Calculated properties

[LAK on r2SCAN geometries] amorphous 4:2:3 indium-gallium-zinc oxide, O atom (bonded to 2 In and 2 Zn; 3.61 Å from the defect) at interstitial H (charge -1; as H on metal; nearest metals Zn at 1.6 Å, In at 2.1 Å, In at 2.9 Å, In at 3.0 Å and In at 3.1 Å) (remark: such values missed their lab check; a learned potential made the glass; usually not the lowest form at this charge): ¹⁷O quadrupole coupling constant (C_Q) = 2.56 MHz
[transition-state theory on rev-vdW-DF2//r2SCAN+rVV10] clean tungsten (110) surface, reaction Mo(PhEt)2 → C16H19Mo* + H* (by C-H scission; Mo(PhEt)2 = bis(ethylbenzene)molybdenum) at a full inhibitor layer of aniline (bound by aniline → C6H6N* + ½ H2; 2.0 per nm²), less one molecule per cell,, 1.48 nm² supercell, gas pressure 10 Pa (remark: not checked against measurements; a structure isn't fully relaxed; with estimated vibrations): log10 of the reaction probability per surface collision at 250 °C = 0.0